First-principles data

## TlPuO3(SeO3) (P1)
r²SCAN results
electron effective mass mn* (density of states): 14 m0
effective DOS Nc (T = 300 K): 1.3e+21 per cm³
CB1–CB2 separation within the CBM spin channel: 0.02 eV
energy separation to the opposite-spin conduction band minimum: 0.15 eV
effective hole mass: 2.4 m0
hole density-of-states effective mass: 3.1 m0

## SrAg7Al5 (Imm2, No. 44)
r²SCAN results
density of states at the Fermi energy: 0.28 per eV per atom